Relaxed structures from a DFT study of Pt on Si's site next to interstitial O in Si (Fd-3m)

They can include metastable forms and reference structures, such as a clean host or a free molecule. Learned potentials proposed many of the starting structures, and made any amorphous part.

A periodic cell (OPtSi255, charge +1, net moment 1 μB), relaxed in DD-r2SCAN (8.5% exact exchange):
257
Lattice="-10.8755 10.8755 10.8755 10.8755 -10.8755 10.8755 10.8755 10.8755 -10.8755" pbc="T T T"
Si 14.905 6.836 -6.802
Pt 12.078 9.36 -6.822
Si 6.798 9.514 -6.795
Si 9.554 12.187 -6.802
Si 5.44 5.44 -5.435
Si 10.88 5.447 -5.442
Si 16.285 5.46 -5.433
Si 8.165 8.162 -5.442
Si 5.438 10.872 -5.436
Si 8.179 13.567 -5.433
Si 4.078 4.078 -4.077
Si 9.516 4.086 -4.079
Si 14.944 4.084 -4.078
Si 6.804 6.798 -4.079
Si 12.22 6.81 -4.064
Si 4.08 9.512 -4.075
Si 9.528 9.502 -4.064
Si 6.802 12.226 -4.078
Si 5.435 2.717 -2.719
Si 10.871 2.722 -2.718
Si 16.309 2.723 -2.719
Si 2.719 5.43 -2.713
Si 8.155 5.437 -2.714
Si 13.597 5.441 -2.711
Si 5.441 8.153 -2.718
Si 10.872 8.154 -2.688
Si 2.72 10.871 -2.717
Si 8.159 10.879 -2.711
Si 5.441 13.59 -2.719
Si 9.509 1.362 -1.358
Si 14.95 1.363 -1.36
Si 1.358 4.066 -1.35
Si 6.792 4.074 -1.357
Si 12.227 4.081 -1.357
Si 4.08 6.791 -1.358
Si 1.361 9.512 -1.358
Si 6.799 9.509 -1.357
Si 4.081 12.231 -1.36
Si 4.091 17.622 -1.423
Si 9.508 6.79 -1.343
Si 2.697 18.952 -0.11
Si 5.403 -0.004 0.01
Si 10.871 0.002 -0.002
Si 16.31 0.004 0.001
Si 2.714 2.685 0.01
Si 8.141 2.709 0.005
Si 13.593 2.72 0
Si 0.003 5.431 0.004
Si 5.427 5.423 0.005
Si 10.87 5.431 0.01
Si 2.721 8.153 -0.002
Si 8.149 8.152 0.01
Si 0.018 10.871 0.017
Si 5.439 10.875 0
Si 2.722 13.592 0.001
Si 1.23 1.321 1.257
Si 1.366 17.617 1.286
Si 9.513 -1.357 1.359
Si 14.953 -1.35 1.368
Si 6.779 1.352 1.376
Si 12.232 1.358 1.358
Si 17.675 1.36 1.358
Si -1.352 4.069 1.366
Si 4.07 4.06 1.376
Si 9.507 4.069 1.364
Si 14.955 4.077 1.359
Si 1.361 6.794 1.359
Si 6.787 6.789 1.364
Si 12.233 6.793 1.365
Si -1.356 9.515 1.364
Si 4.077 9.513 1.358
Si 9.511 9.515 1.365
Si 1.368 12.235 1.368
Si 6.795 12.237 1.359
Si -1.36 14.944 1.364
Si 4.079 14.957 1.358
Si 2.41 -0.308 2.465
Si -0.059 18.973 2.565
Si 5.415 -2.707 2.726
Si 10.87 -2.717 2.719
Si 16.31 -2.716 2.724
Si 8.156 0.002 2.722
Si 13.592 0.001 2.722
Si 19.033 -0.012 2.715
Si 0.011 2.697 2.726
Si 10.873 2.714 2.718
Si 16.316 2.715 2.718
Si 5.494 2.776 2.747
Si -2.712 5.43 2.72
Si 2.721 5.438 2.722
Si 13.597 5.433 2.719
Si 8.177 5.459 2.722
Si 0.002 8.152 2.719
Si 5.433 8.155 2.718
Si 10.885 8.166 2.72
Si -2.714 10.873 2.724
Si 2.72 10.873 2.722
Si 8.152 10.878 2.719
Si 0.002 13.591 2.724
Si 5.433 13.598 2.718
Si 2.707 16.314 2.715
O 3.278 0.559 3.497
Si 9.51 -4.072 4.079
Si 14.953 -4.077 4.083
Si 12.234 -1.364 4.08
Si 6.786 -1.337 4.085
Si 9.518 1.358 4.083
Si 14.957 1.353 4.074
Si -4.06 4.059 4.075
Si 1.381 4.068 4.085
Si 6.84 4.121 4.104
Si 12.236 4.072 4.073
Si -1.354 6.792 4.079
Si 4.076 6.799 4.083
Si 9.53 6.812 4.077
Si -4.074 9.513 4.08
Si 1.355 9.516 4.08
Si 6.79 9.518 4.073
Si -1.359 12.235 4.083
Si 4.071 12.238 4.074
Si -4.077 14.956 4.083
Si 1.357 14.955 4.08
Si -1.353 17.679 4.069
Si 4.267 1.548 4.313
Si 10.871 -5.431 5.435
Si 8.146 -2.713 5.434
Si 13.593 -2.722 5.443
Si 10.873 -0.008 5.438
Si 13.594 2.704 5.426
Si -5.425 5.424 5.435
Si 0.005 5.428 5.434
Si 10.881 5.437 5.427
Si -2.713 8.153 5.435
Si 2.711 8.155 5.438
Si 8.155 8.163 5.427
Si -5.433 10.877 5.435
Si -0.003 10.875 5.443
Si 5.423 10.875 5.426
Si -2.717 13.597 5.44
Si 2.715 13.595 5.439
Si 2.698 -2.658 5.488
Si 0.06 -0.02 5.489
Si 5.541 0.037 5.541
Si 8.179 2.729 5.45
Si 2.755 2.822 5.54
Si 5.447 5.461 5.45
Si 9.51 -6.788 6.79
Si 6.789 -4.07 6.795
Si 12.233 -4.084 6.803
Si 9.515 -1.363 6.801
Si 4.097 -1.314 6.824
Si 12.239 1.348 6.792
Si 1.404 1.379 6.824
Si -1.352 4.071 6.795
Si 9.533 4.084 6.801
Si 14.961 4.054 6.774
Si -4.07 6.792 6.79
Si 1.356 6.797 6.801
Si 6.803 6.815 6.801
Si 12.24 6.79 6.779
Si -1.365 9.515 6.803
Si 4.067 9.52 6.792
Si 9.508 9.522 6.779
Si -4.079 12.236 6.798
Si 1.355 12.237 6.8
Si 6.772 12.243 6.774
Si 6.873 1.39 6.878
Si 4.108 4.155 6.878
Si 8.153 5.434 8.148
Si 13.594 5.405 8.118
Si 10.862 8.144 8.123
Si -5.431 8.154 8.143
Si 8.123 10.876 8.118
Si 8.152 -5.435 8.155
Si 5.441 -2.719 8.168
Si 10.875 -2.723 8.159
Si 2.73 0.012 8.195
Si 8.199 -0.003 8.203
Si -0.001 2.723 8.168
Si 5.453 2.735 8.19
Si 10.88 2.705 8.151
Si -2.717 5.434 8.155
Si 2.715 5.481 8.203
Si -0.005 8.157 8.159
Si 5.423 8.162 8.151
Si -2.727 10.876 8.163
Si 2.714 10.878 8.158
Si 6.794 -6.793 9.516
Si 4.077 -4.073 9.523
Si 9.515 -4.083 9.518
Si 1.361 -1.357 9.533
Si 6.803 -1.356 9.529
Si -1.355 1.358 9.523
Si 4.091 1.373 9.543
Si 9.545 1.36 9.545
Si -4.075 4.076 9.516
Si 1.362 4.085 9.529
Si 6.809 4.091 9.539
Si 12.245 4.057 9.496
Si -1.364 6.797 9.519
Si 4.078 6.826 9.545
Si 9.51 6.792 9.497
Si -4.092 9.515 9.525
Si 1.355 9.518 9.517
Si 6.776 9.527 9.496
Si 12.219 9.501 9.467
Si -6.807 12.225 9.506
Si 9.465 12.248 9.453
Si 10.852 5.397 10.836
Si 8.116 8.133 10.836
Si 10.795 10.855 10.766
Si 8.157 -8.157 10.873
Si 5.438 -5.438 10.878
Si 2.719 -2.721 10.887
Si 8.16 -2.725 10.882
Si -0.002 0 10.887
Si 5.443 -0.003 10.89
Si -2.72 2.72 10.878
Si 2.716 2.724 10.89
Si 8.159 2.712 10.886
Si -5.438 5.439 10.873
Si -0.007 5.442 10.882
Si 5.431 5.441 10.886
Si -2.727 8.16 10.879
Si 2.714 8.175 10.892
Si -6.836 9.387 12.132
Si 6.801 -4.083 12.239
Si 4.08 -1.362 12.243
Si 1.356 1.362 12.243
Si 6.801 1.357 12.245
Si -1.365 4.082 12.239
Si 4.076 4.082 12.245
Si -4.089 6.805 12.241
Si 1.358 6.801 12.239
Si 6.787 6.797 12.239
Si 9.46 9.523 12.162
Si 5.443 -2.723 13.598
Si 2.724 0.006 13.597
Si -0.004 2.725 13.598
Si 5.441 2.723 13.597
Si -2.727 5.445 13.596
Si 2.716 5.443 13.6
Si 8.154 5.436 13.587
Si 4.087 -4.088 14.951
Si 1.366 -1.352 14.953
Si -1.37 1.369 14.951
Si 4.083 1.364 14.956
Si -4.098 4.097 14.95
Si 1.356 4.083 14.955
Si 2.726 -2.722 16.306
Si -0.004 0.008 16.306
Si -2.734 2.733 16.31
Si 2.72 2.724 16.31
Si 4.083 -1.362 17.663
Si 1.357 1.365 17.663
Si 2.715 -0.004 19.013
Si -0.003 2.726 19.019

A periodic cell (OPtSi255), relaxed in DD-r2SCAN (8.5% exact exchange):
257
Lattice="-10.8755 10.8755 10.8755 10.8755 -10.8755 10.8755 10.8755 10.8755 -10.8755" pbc="T T T"
Si 6.793 9.524 -6.794
Si 12.205 9.527 -6.823
Si 13.556 8.158 -5.484
Si 8.151 8.161 -5.436
Si 5.432 16.308 -5.396
Si 9.514 4.105 -4.053
Si 6.792 6.8 -4.077
Si 12.198 6.805 -4.118
Si 9.514 9.52 -4.077
Si 6.792 12.236 -4.069
Si 4.071 14.947 -4.053
Si 13.534 5.416 -2.787
Si 5.43 2.731 -2.703
Si 10.869 2.723 -2.709
Si 8.153 5.456 -2.703
Si 5.431 8.159 -2.721
Si 10.878 8.16 -2.718
Si 8.156 10.874 -2.715
Si 5.431 13.584 -2.704
Si 2.708 16.307 -2.703
Si 17.662 4.001 -1.477
Si 14.878 6.787 -1.475
Si 4.067 1.369 -1.35
Si 6.795 4.088 -1.35
Si 12.229 4.079 -1.362
Si 4.07 6.8 -1.36
Si 9.52 6.805 -1.352
Si 6.795 9.511 -1.359
Si 4.066 12.221 -1.353
Si 9.515 1.368 -1.344
Si 6.796 14.947 -1.35
Si 4.07 17.672 -1.35
Si 16.273 5.395 -0.239
Si 5.431 0.01 0.006
Si 10.885 0.01 0.006
Si 16.317 0.006 0.004
Si 2.702 2.731 0.003
Si 8.156 2.73 0.009
Si 13.609 2.734 -0.006
Si 5.43 5.443 0.002
Si 10.881 5.442 0.004
Si 2.709 8.156 0.003
Si 8.157 8.154 0.003
Si 0.041 10.917 0.033
Si 5.433 10.866 0.001
Si 2.733 13.609 0.004
Si 8.162 13.586 0.002
Si 2.709 19.038 0.002
Si 14.993 4.118 1.322
Si 9.524 -1.351 1.361
Si 14.959 -1.354 1.366
Si 4.062 -1.344 1.358
Si 20.379 -1.35 1.355
Si 1.323 1.394 1.361
Si 6.794 1.368 1.362
Si 12.247 1.373 1.359
Si 17.67 1.375 1.359
Si 4.066 4.088 1.36
Si 9.521 4.084 1.366
Si 1.336 6.817 1.366
Si 6.797 6.791 1.36
Si 12.25 6.795 1.36
Si 4.075 9.509 1.362
Si 9.525 9.504 1.355
Si 6.799 12.223 1.354
Si 1.392 12.268 1.382
Si 4.088 14.964 1.358
Si 1.347 17.675 1.354
Si -1.199 9.676 1.586
Si 5.431 -2.708 2.71
Si 10.884 -2.715 2.715
Si 16.312 -2.717 2.726
Si 2.694 0.023 2.713
Si 8.16 0.009 2.715
Si 13.602 0.012 2.722
Si 19.024 0.011 2.72
Si 5.431 2.73 2.715
Si 10.887 2.728 2.722
Si -0.054 2.767 2.717
Si 16.326 2.755 2.711
Si 2.699 5.445 2.716
Si 8.158 5.437 2.726
Si 13.631 5.451 2.711
Si 5.433 8.142 2.716
Si 10.886 8.149 2.72
Si 2.735 10.879 2.73
Si 8.159 10.855 2.704
Si 0.003 13.611 2.73
Si 5.442 13.589 2.706
Si 2.713 16.318 2.706
Si -0.021 19.035 2.704
Si -2.778 5.577 2.803
Si 0.086 8.184 2.828
Si -2.693 10.962 2.827
Si 14.95 -4.078 4.083
Si 6.795 -1.352 4.065
Si 12.239 -1.353 4.077
Si -1.372 1.374 4.081
Si 4.069 1.372 4.069
Si 9.522 1.364 4.077
Si 14.963 1.383 4.071
Si -4.079 4.104 4.105
Si 1.342 4.089 4.08
Si 6.796 4.075 4.083
Si 12.259 4.089 4.071
Si -1.335 6.837 4.142
Si 4.073 6.792 4.082
Si 9.523 6.794 4.082
Si -4.04 9.544 4.144
Si 6.801 9.495 4.064
Si 4.092 12.235 4.076
Si 9.526 12.206 4.052
Si 6.802 14.943 4.056
Si 1.358 14.968 4.076
Si -1.381 17.677 4.065
Si 4.067 17.678 4.056
Si 1.426 9.541 4.155
Si -1.335 12.301 4.154
Si 16.307 -5.439 5.441
Si 8.152 -2.723 5.414
Si 13.587 -2.718 5.442
Si -0.008 0.008 5.435
Si 5.432 0.01 5.419
Si 10.873 -0.002 5.436
Si 16.308 0.011 5.437
Si 2.709 2.724 5.435
Si 8.157 2.712 5.442
Si 13.596 2.721 5.444
Si 5.436 5.432 5.441
Si 10.886 5.433 5.437
Si 8.161 8.152 5.439
Si 5.442 10.848 5.418
Si 2.712 13.588 5.421
Si 8.158 13.556 5.391
Si -0.027 16.319 5.419
Si 5.422 16.299 5.398
Si -2.721 2.725 5.453
Si 0.011 5.442 5.469
Si -2.698 8.178 5.501
Si 2.756 8.152 5.484
Si -5.435 10.888 5.471
Si 0.013 10.889 5.473
Si -2.724 13.632 5.484
Si 6.78 -4.095 6.742
Si 4.026 -1.346 6.725
Si 14.946 -6.797 6.802
Si 12.22 -4.077 6.803
Si 9.506 -1.369 6.784
Si 14.946 -1.354 6.797
Si 6.798 1.345 6.803
Si 1.357 1.361 6.799
Si 12.23 1.356 6.798
Si -1.358 4.08 6.813
Si 4.078 4.071 6.802
Si 9.521 4.071 6.797
Si -4.076 6.8 6.823
Si 1.373 6.797 6.823
Si 6.799 6.793 6.798
Si 12.235 6.793 6.807
Si -6.796 9.518 6.813
Si -1.342 9.534 6.843
Si 4.105 9.515 6.823
Si 9.52 9.515 6.799
Si 1.37 12.246 6.817
Si 6.804 12.198 6.757
Si -4.079 12.25 6.824
Si 4.067 14.943 6.767
Si 8.136 -5.525 8.035
Si 5.351 -2.74 8.036
Si 5.416 13.534 8.087
Si 10.872 -8.154 8.152
Si 13.581 -5.435 8.161
Si 10.832 -2.732 8.163
Si 2.721 -0.003 8.152
Si 8.143 -0.043 8.163
Si 13.574 -0.013 8.163
Si 0.002 2.716 8.165
Si 5.44 2.706 8.161
Si 10.861 2.699 8.163
Si -2.719 5.435 8.174
Si 2.73 5.431 8.172
Si 8.159 5.431 8.154
Si -5.441 8.158 8.174
Si 0.011 8.155 8.182
Si 5.455 8.153 8.173
Si 10.873 8.156 8.161
Si -8.16 10.878 8.165
Si -2.721 10.887 8.182
Si 2.722 10.87 8.167
Si 8.16 10.879 8.157
Si 9.459 -4.201 9.409
Si 6.675 -1.416 9.411
Si 9.507 -9.498 9.52
Si 12.213 -6.782 9.526
Si 1.378 -1.368 9.52
Si 12.207 -1.372 9.53
Si 4.092 1.338 9.526
Si 9.503 1.332 9.53
Si -1.353 1.351 9.521
Si 1.368 4.068 9.525
Si 6.8 4.071 9.515
Si 12.221 4.067 9.523
Si -1.356 6.793 9.53
Si 4.087 6.795 9.525
Si 9.51 6.796 9.517
Si -4.083 9.52 9.53
Si 1.367 9.515 9.531
Si 6.805 9.521 9.523
Si 4.078 12.229 9.514
Si 7.805 -3.072 10.627
Si 10.863 -10.863 10.875
Si 8.134 -8.129 10.869
Si 10.832 -5.423 10.882
Si 2.747 -2.741 10.87
Si 0.013 -0.012 10.875
Si 5.452 -0.043 10.883
Si 2.731 2.702 10.878
Si 8.155 2.71 10.879
Si -5.431 5.445 10.879
Si 0.009 5.431 10.881
Si 5.442 5.43 10.877
Si 10.865 5.434 10.876
Si -2.712 8.164 10.881
Si 2.729 8.157 10.885
Si 8.154 8.157 10.879
O 8.7 -2.181 11.632
Pt 6.601 -4.269 12.194
Si 1.393 1.324 12.236
Si 6.816 1.336 12.241
Si -1.345 4.062 12.234
Si 4.087 4.067 12.236
Si 9.509 4.076 12.238
Si -4.072 6.804 12.235
Si 1.368 6.794 12.237
Si 6.79 6.797 12.235
Si 9.424 -6.711 12.252
Si 4.164 -1.451 12.253
Si 2.766 -0.053 13.593
Si 0.023 2.695 13.588
Si 5.444 2.7 13.591
Si -2.709 5.432 13.585
Si 2.729 5.431 13.591
Si 8.142 5.434 13.591
Si 5.575 -2.774 13.683
Si 1.372 4.07 14.944
Si -1.353 6.795 14.941
Si 4.102 -4.077 14.982
Si 1.373 -1.372 14.957
Si 4.088 1.343 14.956
Si 6.791 4.073 14.958
Si 2.723 -2.72 16.33
Si 0.008 -0.007 16.311
Si 2.723 2.71 16.311
Si 0.009 5.433 16.294
Si -1.346 4.026 17.6
Si 1.361 1.357 17.674
Si 1.351 -1.352 20.396

A periodic cell (OPtSi255, charge -1, net moment 1 μB), relaxed in DD-r2SCAN (8.5% exact exchange):
257
Lattice="-10.8755 10.8755 10.8755 10.8755 -10.8755 10.8755 10.8755 10.8755 -10.8755" pbc="T T T"
Si 10.873 10.875 -10.869
Si 10.884 8.165 -8.158
Si 9.528 6.809 -6.8
Si 5.441 5.455 -5.425
Si 8.152 8.161 -5.449
Si 9.529 4.079 -4.078
Si 6.797 6.811 -4.078
Si 12.237 6.789 -4.096
Si 9.507 9.519 -4.096
Si 6.772 12.24 -4.103
Si 4.074 14.962 -4.073
Si 4.098 4.141 -4.008
Si 13.593 5.401 -2.761
Si 10.861 8.142 -2.75
Si 8.119 10.875 -2.761
Si 5.448 2.73 -2.688
Si 8.151 5.433 -2.73
Si 2.714 5.474 -2.674
Si 5.412 8.163 -2.736
Si 5.432 13.597 -2.72
Si 2.716 16.314 -2.706
Si 14.954 1.359 -1.356
Si 12.239 4.044 -1.394
Si 14.964 6.747 -1.426
Si 9.506 6.787 -1.38
Si 6.762 9.521 -1.394
Si 12.216 9.498 -1.403
Si 4.077 12.236 -1.356
Si 9.466 12.246 -1.427
Si 1.359 14.951 -1.351
Si 4.084 1.365 -1.337
Si 9.541 1.359 -1.334
Si 1.355 4.096 -1.334
Si 6.805 4.087 -1.341
Si 4.077 6.822 -1.334
Si 10.86 5.383 -0.058
Si 8.101 8.142 -0.058
Si 13.573 8.066 -0.11
Si 10.784 10.855 -0.11
Si 5.444 -0.002 0.014
Si 10.892 -0.003 0.017
Si 16.308 -0.002 0.005
Si 2.717 2.725 0.014
Si 8.16 2.715 0.011
Si 13.597 2.722 0.003
Si 5.434 5.442 0.011
Si -0.006 5.451 0.016
Si 2.715 8.174 0.016
Si 5.44 10.879 0.003
Si 2.716 13.59 0.006
Si 2.718 19.03 0.006
Si 12.216 6.733 1.265
Si 9.45 9.498 1.264
Si 4.08 -1.363 1.365
Si 9.526 -1.362 1.37
Si 14.946 -1.361 1.362
Si 20.386 -1.361 1.362
Si 1.356 1.361 1.365
Si 6.8 1.358 1.369
Si 12.241 1.365 1.368
Si 17.665 1.364 1.363
Si -1.368 4.086 1.367
Si 4.076 4.082 1.369
Si 9.516 4.076 1.36
Si 14.944 4.095 1.367
Si 1.357 6.807 1.37
Si 6.794 6.798 1.359
Si 4.083 9.522 1.368
Si 1.357 12.228 1.362
Si 6.813 12.226 1.366
Si 4.082 14.946 1.363
Si 1.358 17.667 1.362
Si 10.874 8.157 2.517
Si 5.443 -2.722 2.721
Si 2.726 0.008 2.721
Si 8.164 0.001 2.726
Si 13.59 0 2.723
Si 19.026 0.002 2.718
Si -0.004 2.724 2.721
Si 5.449 2.731 2.724
Si 10.879 2.727 2.725
Si 16.305 2.728 2.718
Si 2.719 5.445 2.726
Si 8.181 5.462 2.72
Si 13.582 5.467 2.717
Si -0.008 8.162 2.722
Si 5.445 8.161 2.725
Si 2.719 10.872 2.724
Si 8.185 10.864 2.717
Si -0.005 13.587 2.717
Si 5.446 13.587 2.718
Si -2.702 16.33 2.721
Si 2.721 16.308 2.718
Si 9.571 6.853 4.039
Si 14.948 -4.081 4.08
Si 1.366 -1.352 4.076
Si 6.802 -1.361 4.08
Si 12.227 -1.359 4.081
Si 17.663 -1.358 4.071
Si -1.364 1.363 4.076
Si 4.087 1.368 4.078
Si 9.519 1.366 4.084
Si 14.942 1.369 4.074
Si 1.357 4.084 4.08
Si 6.813 4.095 4.076
Si 12.235 4.097 4.078
Si -1.371 6.805 4.08
Si 4.084 6.8 4.084
Si 14.912 6.832 4.115
Pt 12.058 9.338 4.086
Si 1.359 9.509 4.081
Si 6.815 9.517 4.078
Si -1.363 12.23 4.08
Si 4.087 12.223 4.074
Si 9.551 12.194 4.115
Si 1.36 14.944 4.071
Si -4.042 14.991 4.101
Si 2.723 -2.719 5.431
Si 8.164 -2.724 5.434
Si 13.581 -2.723 5.434
Si -0.001 0.005 5.431
Si 5.444 0.004 5.435
Si 10.872 0.002 5.445
Si 16.294 0.002 5.423
Si -2.725 2.723 5.432
Si 2.722 2.726 5.435
Si 8.164 2.732 5.442
Si 13.588 2.73 5.439
Si -0.006 5.446 5.434
Si 5.451 5.445 5.442
Si 16.298 5.448 5.434
Si 10.895 5.481 5.431
Si -2.739 8.161 5.435
Si 2.721 8.153 5.445
Si 8.199 8.176 5.431
Si -0.005 10.863 5.435
Si 5.449 10.87 5.439
Si 2.72 13.575 5.423
Si 8.166 13.579 5.434
Si 0.004 16.309 5.427
Si -5.359 10.891 5.547
Si -2.702 13.598 5.45
Si 6.804 -4.082 6.79
Si 12.229 -4.084 6.8
Si 4.082 -1.359 6.789
Si 9.51 -1.359 6.803
Si 14.933 -1.356 6.784
Si 1.359 1.364 6.789
Si 6.8 1.366 6.798
Si 12.23 1.368 6.8
Si -1.363 4.086 6.79
Si 4.084 4.081 6.798
Si 9.53 4.106 6.786
Si -4.089 6.799 6.801
Si 1.359 6.792 6.803
Si 6.824 6.811 6.786
Si 12.264 6.823 6.809
Si -6.774 9.522 6.844
Si -1.366 9.51 6.8
Si 4.086 9.512 6.8
Si 9.542 9.545 6.808
Si 1.362 12.215 6.784
Si 6.805 12.231 6.802
Si 4.083 14.929 6.773
Si -4.017 12.255 6.868
Si 5.444 -2.721 8.143
Si 2.713 -0.006 8.142
Si -0.003 2.726 8.143
Si 0.006 13.569 8.14
Si 10.878 -8.14 8.185
Si 8.158 -5.441 8.156
Si 10.87 -2.721 8.159
Si 8.147 -0.001 8.163
Si 13.588 0.005 8.158
Si 5.432 2.714 8.162
Si 10.87 2.731 8.156
Si -2.723 5.44 8.156
Si 2.718 5.428 8.163
Si 8.16 5.441 8.159
Si -5.421 8.16 8.186
Si -0.002 8.151 8.159
Si 5.449 8.151 8.156
Si 10.878 8.16 8.163
Si -8.146 10.886 8.182
Si -2.683 10.871 8.201
Si 2.723 10.87 8.158
Si 8.157 10.873 8.169
Si 5.44 13.589 8.155
Si 9.514 -9.512 9.526
Si 6.797 -6.798 9.518
Si 9.508 -4.076 9.522
Si 6.779 -1.355 9.528
Si 12.23 -1.357 9.517
Si 4.066 1.347 9.515
Si 9.508 1.365 9.515
Si -4.08 4.078 9.518
Si 1.363 4.061 9.528
Si 6.794 4.076 9.516
Si -6.794 6.796 9.526
Si -1.357 6.789 9.522
Si 4.084 6.79 9.515
Si 9.519 6.8 9.52
Si -9.514 9.518 9.525
Si -4.061 9.512 9.542
Si 1.361 9.512 9.517
Si 6.794 9.516 9.525
Si 8.154 -8.155 10.882
Si 5.434 -5.436 10.873
Si 8.143 -2.716 10.881
Si 5.388 -0.022 10.895
Si 10.868 0.002 10.874
Si -2.718 2.716 10.873
Si 2.696 2.669 10.895
Si 8.134 2.704 10.883
Si -5.437 5.436 10.882
Si 0.002 5.425 10.881
Si 5.423 5.415 10.883
Si 10.868 5.431 10.88
Si 2.721 8.149 10.874
Si 8.15 8.15 10.88
Si -2.706 8.151 10.892
Si 4.008 -1.481 12.149
Si 1.237 1.289 12.148
Si 6.778 -4.065 12.247
Si 9.507 -1.356 12.236
Si -1.347 4.059 12.247
Si 9.505 4.069 12.236
Si -4.071 6.789 12.242
Si 1.363 6.789 12.236
Si 6.787 6.787 12.236
Si 6.766 1.347 12.253
Si 4.065 4.048 12.253
Si 2.343 -0.375 13.377
Si 8.144 -5.431 13.596
Si 5.394 -2.717 13.604
Si 8.145 -0.002 13.6
Si 0.001 2.675 13.604
Si 5.481 2.762 13.636
Si -2.712 5.425 13.596
Si 2.717 5.427 13.6
Si 0.005 8.149 13.598
Si 5.43 8.152 13.593
O 3.275 0.558 14.314
Si 6.788 -6.79 14.957
Si 6.771 -1.345 14.958
Si -4.072 4.07 14.957
Si 1.374 4.052 14.958
Si -6.795 6.793 14.951
Si -1.352 6.787 14.955
Si 4.234 1.516 15.182
Si 2.713 -2.636 16.348
Si 0.082 -0.007 16.346
Si -5.434 5.432 16.307
Si 0.004 5.418 16.31
Si 2.734 2.798 16.423
Si 1.365 1.382 17.719
Si -1.359 4.068 17.677
